Calculated properties

Task: estimate the r²SCAN result for Cr₃Ta on top of a-SiO₂ (remark: a learned potential made the glass; the effective work function missed its lab check).
Answer: unrelaxed work of separation 1.898 J/m²

Q: What does r²SCAN give for MoNb on top of a-SiO₂ (remark: a learned potential made the glass)?
A: The unrelaxed work of separation is 1.961 J/m².

Q: What does r²SCAN give for Lu₃Ti on top of a-SiO₂ (remark: a learned potential made the glass; the effective work function missed its lab check)?
A: The unrelaxed work of separation is 3.100 J/m².

Task: estimate the r²SCAN result for Sc₃Be on top of a-SiO₂ (remark: a learned potential made the glass; the effective work function missed its lab check).
Answer: unrelaxed work of separation 3.711 J/m²

Q: What does r²SCAN give for Sc₃Mo on top of a-SiO₂ (remark: a learned potential made the glass; the effective work function missed its lab check)?
A: The unrelaxed work of separation is 2.962 J/m².

Task: estimate the r²SCAN result for Ir3Hf on amorphous SiO2 (remark: a learned potential made the glass).
Answer: unrelaxed work of separation 1.540 J/m²

Task: estimate the r²SCAN result for Co₃Ti on top of a-SiO₂ (remark: a learned potential made the glass).
Answer: unrelaxed work of separation 1.829 J/m²

Task: estimate the r²SCAN result for CoTa on top of a-SiO₂ (remark: a learned potential made the glass).
Answer: unrelaxed work of separation 1.964 J/m²

Q: What does r²SCAN give for LuZr on top of a-SiO₂ (remark: a learned potential made the glass; the effective work function missed its lab check)?
A: The unrelaxed work of separation is 3.018 J/m².

Q: What does r²SCAN give for CaIr on top of a-SiO₂ (remark: a learned potential made the glass)?
A: The unrelaxed work of separation is 1.884 J/m².

Q: What does r²SCAN give for Ti on amorphous SiO2 (remark: a learned potential made the glass; the effective work function missed its lab check)?
A: The unrelaxed work of separation is 2.908 J/m².

Q: What does r²SCAN give for AgSc on top of a-SiO₂ (remark: a learned potential made the glass)?
A: The unrelaxed work of separation is 2.078 J/m².

Q: What does r²SCAN give for Nb₃Pt on top of a-SiO₂ (remark: a learned potential made the glass)?
A: The unrelaxed work of separation is 1.658 J/m².

Q: What does r²SCAN give for Fe₃Ir on top of a-SiO₂ (remark: a learned potential made the glass)?
A: The unrelaxed work of separation is 1.409 J/m².

Task: estimate the r²SCAN result for RuSr on top of a-SiO₂ (remark: a learned potential made the glass; the effective work function missed its lab check).
Answer: unrelaxed work of separation 1.905 J/m²

Q: What does r²SCAN give for V on top of a-SiO₂ (remark: a learned potential made the glass; the effective work function missed its lab check)?
A: The unrelaxed work of separation is 2.557 J/m².

Q: What does r²SCAN give for Zr₃Ti on top of a-SiO₂ (remark: a learned potential made the glass; the effective work function missed its lab check)?
A: The unrelaxed work of separation is 2.593 J/m².

Q: What does r²SCAN give for CaTi on top of a-SiO₂ (remark: a learned potential made the glass; the effective work function missed its lab check)?
A: The unrelaxed work of separation is 2.229 J/m².

Q: What does r²SCAN give for Hf3Co on amorphous SiO2 (remark: a learned potential made the glass)?
A: The unrelaxed work of separation is 2.768 J/m².

Q: What does r²SCAN give for Ti₃La on top of a-SiO₂ (remark: a learned potential made the glass; the effective work function missed its lab check)?
A: The unrelaxed work of separation is 2.044 J/m².

Q: What does r²SCAN give for TaTi on amorphous SiO2 (remark: a learned potential made the glass; the effective work function missed its lab check)?
A: The unrelaxed work of separation is 2.878 J/m².

Q: What does r²SCAN give for Ta3Co on amorphous SiO2 (remark: a learned potential made the glass)?
A: The unrelaxed work of separation is 2.016 J/m².

Task: estimate the r²SCAN result for ScW on top of a-SiO₂ (remark: a learned potential made the glass; the effective work function missed its lab check).
Answer: unrelaxed work of separation 2.816 J/m²

Q: What does r²SCAN give for Ta₃Ti on top of a-SiO₂ (remark: a learned potential made the glass)?
A: The unrelaxed work of separation is 2.679 J/m².